Computed values

crystal, system, method, remark, result
gas-phase silylation reaction MoOCl3 + SiH4 → MoO(SiH3)Cl2 + HCl, -, CCSD(T)//ωB97X-D3(BJ), not checked against measurements, ΔH_rxn at 298 K 53.6 kJ/mol
the gas-phase oxidative addition RhCl(CO) + N2H4 → Rh(NH2)2Cl(CO), -, CCSD(T)//ωB97X-D3(BJ), the same calculation in ωB97M-V missed its lab check on transition metals' reaction enthalpies, ΔH_rxn at 298 K -209.1 kJ/mol
gas-phase reaction CH3C(CH3)NH → CH3CNH + CH3, -, r2SCAN+rVV10//PBE0-D3(BJ), -, enthalpy of reaction at 298 K 340.9 kJ/mol
gas-phase reaction MoCp(CO)2(NO) → Mo(CO)2(NO) + Cp, -, ωB97M(2)//PBE0-D3(BJ), not checked against measurements; far from the other functionals, enthalpy of reaction at 298 K 539.9 kJ/mol
the gas-phase reaction Al(N(CH3)2)2(CH3O) → AlH(N(CH3)2)(CH3O) + CH3NCH2, -, PBE0-D3(BJ), not checked against measurements, enthalpy of reaction at 298 K 171.0 kJ/mol; reaction entropy at 298 K and 1 bar 168 J/(mol K)
gas-phase reaction MoCl4(thf)2 + SiH4 → MoHCl3(thf)2 + SiH3Cl, thf: tetrahydrofuran, r2SCAN-D4//PBE0-D3(BJ), not checked against measurements, enthalpy of reaction at 298 K 45.2 kJ/mol
the gas-phase reaction Ga(NHtBu)3 → Ga(NH2)(NHtBu)2 + Me2C=CH2, -, ωB97M-V//PBE0-D3(BJ), not checked against measurements, enthalpy of reaction at 298 K 62.0 kJ/mol; Gibbs energy change on reaction at 298 K and 1 bar 2 kJ/mol; Gibbs energy change on reaction at 500 K and 1 bar -42 kJ/mol; Gibbs energy change on reaction at 700 K and 1 bar -85 kJ/mol
gas-phase reaction Al(N(CH3)2)(C2H5)2 → AlH(N(CH3)2)(C2H5) + C2H4, -, CCSD(T)//PBE0-D3(BJ), the same calculation in ωB97M-V missed its lab check, enthalpy of reaction at 298 K 112.0 kJ/mol
gas-phase reaction GeH3(NMe2) → GeH2 + HNMe2, -, ωB97M-V//PBE0-D3(BJ), not checked against measurements, enthalpy of reaction at 298 K 141.6 kJ/mol; Gibbs energy change on reaction at 298 K and 1 bar 95 kJ/mol; Gibbs energy change on reaction at 500 K and 1 bar 64 kJ/mol; Gibbs energy change on reaction at 700 K and 1 bar 33 kJ/mol
the gas-phase reaction Mo(NtBu)2(OiPr)2 → Mo(NtBu)2(OH)(OiPr) + propene, -, r2SCAN-D4//PBE0-D3(BJ), not checked against measurements, enthalpy of reaction at 298 K 77.2 kJ/mol
gas-phase reaction GaCp3 + H2O → GaCp2(OH) + CpH, -, r2SCAN-D4//PBE0-D3(BJ), not checked against measurements, enthalpy of reaction at 298 K -12.3 kJ/mol
gas-phase reaction CH3CH(CH3)NC(CH3)NC(CH3)CH3 → CH3C(CH3)NC(CH3)NH + CH3CHCH2, -, PBE0-D3(BJ), not checked against measurements, enthalpy of reaction at 298 K 91.3 kJ/mol; reaction entropy at 298 K and 1 bar 182 J/(mol K)
the gas-phase reaction SiH3(nPr) → SiH2 + C3H8, -, r2SCAN-D4//PBE0-D3(BJ), -, enthalpy of reaction at 298 K 239.1 kJ/mol
the gas-phase protolysis WF6 + (CH3)3CNH2 → W((CH3)3CNH)F5 + HF, -, PW6B95-D3(BJ)//ωB97X-D3(BJ), the same calculation in ωB97M-V missed its lab check on transition metals' reaction enthalpies, ΔH_rxn at 298 K 25.1 kJ/mol
gas-phase reaction Si2H6 → SiH(SiH3) + H2, -, PBE0-D3(BJ), -, enthalpy of reaction at 298 K 245.7 kJ/mol; reaction entropy at 298 K and 1 bar 141 J/(mol K)
the gas-phase reaction Al(EtCp)(CH3)2 → AlH(CH3)2 + cyclo[C(CHCH3)CHCHCHCH], -, ωB97M-V//PBE0-D3(BJ), this method missed its lab check, enthalpy of reaction at 298 K 185.0 kJ/mol